Simulation summary

crystal; case; method; remark; d_min(O–La) [angstrom]; O-La bond length (max) [angstrom]; substrate–adsorbate bond distance d(O–Mo) [angstrom]
hydroxylated hexagonal La2O3(0001), with 10.0 OH per nm²; "surface O atom (bonded to 3 La, and to Mo of the adsorbate; 0.8 Å below the adsorbate-free surface's top heavy atom) beside intact adsorbed MoO2Cl2, coverage 0.83 per nm²"; r2SCAN+rVV10; "one of several forms of this termination; the surface is metastable, as it has a lower form; partly dissociated, with a bond stretched by over 18%; a bond of the surface opens"; 2.48; 2.71; 1.86